Simulation summary

Within HSE06-D3//r²SCAN+rVV10, HBr on an initially clean (10-10) surface of GaN (molecular adsorbate, areal density 1.01 nm⁻²) (remark: not checked against measurements; at best metastable, as a reacted form is lower in r2SCAN+rVV10) is found to have a binding energy to the surface (negative if bound) of -0.68 eV.
Cl-precovered Mo(110) (8.0 Cl per nm²) with adsorbed MoO2Cl2 (A = 1.12 nm²) was studied in optB88-vdW//rev-vdW-DF2 (remark: the same calculation in rev-vdW-DF2 missed its lab check on clean surfaces; the layer rearranges into a higher form than its reference, and a lower one may exist), where its ΔE_ads (negative for stable adsorption) equals -1.38 eV.
Sn(NMe2)4 adsorbed on bare Ge(100), with buckled dimers (p(2×2)) (molecular adsorbate, areal density 0.78 nm⁻²) was studied in HSE06-D3//r²SCAN+rVV10 (remark: the same calculation in r2SCAN+rVV10 missed its lab check; at best metastable, as a reacted form is lower in r2SCAN+rVV10), where its binding energy to the surface (negative if bound) equals -2.54 eV.
Within r²SCAN+rVV10, N2H4 adsorbed on TiN(111), with a full layer of O in the places of the next N, and H on one O in three (coverage 1.08 per nm², intact) (remark: not checked against measurements; an idealized termination; at best metastable, as a reacted form is lower in r2SCAN+rVV10) is found to have a binding energy to the surface (negative if bound) of -0.89 eV.
NH3* on β-Ga2O3(010) fluorinated with 2.9 on-top and 8.7 bridging F per nm² (molecular adsorbate, areal density 0.73 nm⁻²) was studied in r²SCAN+rVV10 (remark: not checked against measurements; the surface is metastable, as it has a lower form; a bond of the surface opens), where its binding energy to the surface (negative if bound) equals -2.20 eV.
Ta(NMe2)5 adsorbed on Ru(0001), with a quarter layer of O in hcp hollows (2×2) (coverage 0.99 per nm², intact) was studied in rev-vdW-DF2 (remark: not checked against measurements), where its binding energy to the surface (negative if bound) equals -1.68 eV.
Mo(NtBu)2(NMe2)2 adsorbed on amorphous Si3N4 with 4.3 NH2 and 4.3 NH per nm² (coverage 0.43 per nm², intact) was studied in ωB97M-V//r²SCAN+rVV10 (remark: not checked against measurements; partly dissociated, with a bond stretched by over 18%; one small patch, and a learned potential made the glass; the surface is metastable, as it has a lower form; a bond of the surface opens), where its binding energy to the surface (negative if bound) equals -1.39 eV.
Si2H6 adsorbed on bare W(110) (coverage 0.88 per nm², intact) was studied in RPBE (remark: the same calculation in r2SCAN+rVV10 missed its lab check; partly dissociated, with a bond stretched by over 18%; at best metastable, as a reacted form is lower in r2SCAN+rVV10), where its binding energy to the surface (negative if bound) equals -3.84 eV.
Within ωB97M-V//r²SCAN+rVV10, GeH4 adsorbed on the amorphous InGaZnO4 surface carrying 6.9 OH per square nanometre (molecular adsorbate, areal density 0.86 nm⁻²) (remark: not checked against measurements; one small patch, and a learned potential made the glass; the surface is metastable, as it has a lower form) is found to have a binding energy to the surface (negative if bound) of -0.39 eV.
Within RPBE-D3//r²SCAN+rVV10, SiMe3(NMe2) adsorbed on bare Si(100), with buckled dimers (p(2×2)) (molecular adsorbate, areal density 0.85 nm⁻²) (remark: the same calculation in r2SCAN+rVV10 missed its lab check) is found to have a binding energy to the surface (negative if bound) of -1.32 eV.
atomic H adsorbed on hydroxylated α-Al2O3(0001), with 15.3 bridging OH per nm² (coverage of 0.73 nm⁻²) was studied in rev-vdW-DF2//r²SCAN+rVV10 (remark: not checked against measurements), where its binding energy to the surface (negative if bound) equals -0.19 eV and its adsorption energy per half H2 molecule consumed, free H2 as reference equals 2.24 eV.
HfCp(NMe2)3 adsorbed on bare RuO2(110) (molecular adsorbate, areal density 0.85 nm⁻²) was studied in r²SCAN+rVV10 (remark: this method missed its lab check; the slab's magnetism is unchecked; the slab's magnetism is probably much exaggerated; at best metastable, as a reacted form is lower in r2SCAN+rVV10), where its binding energy to the surface (negative if bound) equals -2.62 eV.
adsorbed SiHCl3 on alpha-cristobalite SiO2(101), 4.9 single SiOH/nm² (molecular adsorbate, areal density 0.61 nm⁻²) was studied in ωB97M-V//r²SCAN+rVV10 (remark: the same calculation in r2SCAN+rVV10 missed its lab check), where its binding energy to the surface (negative if bound) equals -0.46 eV.
GeH4 on bare C-type (bixbyite) Y2O3(111) (molecular adsorbate, areal density 0.52 nm⁻²) was studied in RPBE-D3//r²SCAN+rVV10 (remark: not checked against measurements), where its binding energy to the surface (negative if bound) equals -0.42 eV.
Within r²SCAN+rVV10, pyridine adsorbed on bare monoclinic HfO2(-111) (coverage 0.76 per nm², intact) is found to have a binding energy to the surface (negative if bound) of -1.52 eV.
O3 adsorbed on diamond(100)-(2×1), with one H on each dimer atom (coverage 0.99 per nm², intact) was studied in RPBE-D3//r²SCAN+rVV10 (remark: not checked against measurements; the gap nearly closes, so it's sensitive to the cell and method), where its binding energy to the surface (negative if bound) equals -0.40 eV.
Within r²SCAN+rVV10//rev-vdW-DF2, RhI3 adsorbed on Al/Rh-terminated RhAl(110) (remark: the same calculation in rev-vdW-DF2 missed its lab check; some starts fell apart, so it may be short-lived) is found to have a ΔE_ads (negative for stable adsorption) of -6.74 eV and an E_form (ref. Rh(s), HI(g), H2(g)) of -5.61 eV.
H2O on the bare Ta-terminated θ-TaN(0001) surface (molecular adsorbate, areal density 1.12 nm⁻²) was studied in RPA@PBEsol//r²SCAN+rVV10 (remark: not checked against measurements; the surface is metastable, as it has a lower form; at best metastable, as a reacted form is lower in r2SCAN+rVV10), where its binding energy to the surface (negative if bound) equals -0.68 eV.
HF(ads) on bare β-phase Mo2N(001) (molecular adsorbate, areal density 0.69 nm⁻²) was studied in RPBE (remark: the same calculation in r2SCAN+rVV10 missed its lab check; the surface is metastable, as it has a lower form), where its binding energy to the surface (negative if bound) equals -0.20 eV.
Within ωB97M-V//r²SCAN+rVV10, ZrCp(NMe2)3 adsorbed on fluorinated wurtzite ZnO(10-10), with 11.9 F per nm² (molecular adsorbate, areal density 0.50 nm⁻²) (remark: not checked against measurements; the surface is metastable, as it has a lower form; a bond of the surface opens) is found to have a binding energy to the surface (negative if bound) of -2.78 eV.
Within optB88-vdW//rev-vdW-DF2, Al(C2H5)I2/γ-TiAl(110) (Al-terminated) (remark: the same calculation in rev-vdW-DF2 missed its lab check; some starts fell apart, so it may be short-lived) is found to have a ΔE_ads (negative for stable adsorption) of -1.97 eV and a ΔE_form (ref. Al(s), CH4(g), HI(g), H2(g)) of -2.73 eV.
surface-bound Si(CH3)3(N(C(CH3)(NCH3))(CH3)) on a (111)-oriented copper substrate was studied in optB88-vdW//rev-vdW-DF2 (remark: the same calculation in rev-vdW-DF2 missed its lab check), where its ΔE_ads (negative for stable adsorption) equals -1.14 eV and its energy of formation from CH4(g), NH3(g), SiH4(g) and H2(g) equals 3.68 eV.
atomic F adsorbed on clean Pd(111) (coverage of 0.95 nm⁻²) was studied in RPBE (remark: the same calculation in r2SCAN+rVV10 missed its lab check), where its binding energy to the surface (negative if bound) equals -2.91 eV and its adsorption energy per half F2 molecule consumed, free F2 as reference equals -1.92 eV.
Within vdW-DF2, OH on a (2×2)-O overlayer at fcc hollows on Ir(111), θ_O = 1/4 ML (molecular adsorbate, areal density 0.98 nm⁻²) (remark: not checked against measurements) is found to have a binding energy to the surface (negative if bound) of -2.53 eV.